1. Co(H3PO4)2(H2PO4)2 in P-1: HSE06 largest absolute integrated magnetization in any Co atomic sphere 2.66 μB
2. InTiMoO6 in P42nm: HSE06 largest absolute integrated magnetization in any Mo atomic sphere 0.53 μB
3. Mn2FeCr3O8 in R-3m: HSE06 largest absolute integrated magnetization in any Mn atomic sphere 4.02 μB, largest absolute integrated magnetization in any Fe atomic sphere 4.02 μB, largest absolute integrated magnetization in any Cr atomic sphere 2.48 μB
4. CsMgZnF6 in Imma: HSE06 largest absolute integrated magnetization in any Zn atomic sphere 0.32 μB, largest absolute integrated magnetization in any F atomic sphere 0.17 μB
5. Cs3Fe2Br8 in C2/m: HSE06 largest absolute integrated magnetization in any Fe atomic sphere 3.96 μB, largest absolute integrated magnetization in any Br atomic sphere 0.14 μB
6. Mn3O2F4 in P21/c: HSE06 largest absolute integrated magnetization in any Mn atomic sphere 4.09 μB
7. CuC5O2N2H3Br in Pmc21: HSE06 largest absolute integrated magnetization in any Cu atomic sphere 0.79 μB
8. Ag5CuCl8 in I-4: HSE06 largest absolute integrated magnetization in any Cu atomic sphere 0.67 μB, largest absolute integrated magnetization in any Ag atomic sphere 0.11 μB, largest absolute integrated magnetization in any Cl atomic sphere 0.10 μB